Calculated properties

At the r²SCAN level, a Zn atom (bonded to 4 O at 1.96 to 2.08 Å) in a-InGaZnO (In:Ga:Zn = 5:1:3) (defect-free, quenched sample 5) (remark: such values missed their lab check; a learned potential made the glass) shows a ⁶⁷Zn quadrupolar coupling constant C_Q of -8.9 MHz and a quadrupole asymmetry parameter η of 0.46.

At the HSE06 on r²SCAN geometries level, a Zn atom (bonded to 5 O; 3.89 Å from the defect) at interstitial H (charge +1; as a hydroxyl; nearest metals Ga at 2.6 Å, In at 2.7 Å, In at 2.7 Å, Ga at 3.0 Å and Zn at 3.4 Å) in amorphous InGaZnO4 (remark: such values missed their lab check; a learned potential made the glass; includes a lasting rearrangement of the glass) shows a ⁶⁷Zn quadrupolar coupling constant C_Q of 20.8 MHz.

According to r²SCAN, a Zn atom (bonded to 4 O; 3.60 Å from the defect) at interstitial H (charge -1; as a hydroxyl; nearest metals Zn at 2.2 Å, Zn at 2.3 Å, Zn at 2.3 Å, Zn at 2.4 Å and Zn at 2.5 Å) in amorphous Ga-Zn-O with Ga:Zn = 1:5 (remark: such values missed their lab check; a learned potential made the glass; it may ionize in a larger cell; metals trap two of the electrons, and in HSE06 such forms are almost never as stable as charge +1) has a ⁶⁷Zn quadrupolar coupling constant C_Q of -23.4 MHz and a quadrupole asymmetry parameter η of 0.19.

According to r²SCAN, a Zn atom (bonded to 3 O; to 4 O without the defect; 3.60 Å from the defect) at interstitial H (charge -1; as a hydroxyl; nearest metals Zn at 2.3 Å, In at 2.5 Å, Ga at 2.8 Å, In at 3.0 Å and Zn at 3.2 Å) in a-InGaZnO (In:Ga:Zn = 5:1:6) (remark: such values missed their lab check; a learned potential made the glass; it may ionize in a larger cell; metals trap two of the electrons, and in HSE06 such forms are almost never as stable as charge +1; includes a lasting rearrangement of the glass) has a ⁶⁷Zn quadrupolar coupling constant C_Q of 55.2 MHz and a quadrupole asymmetry parameter η of 0.46.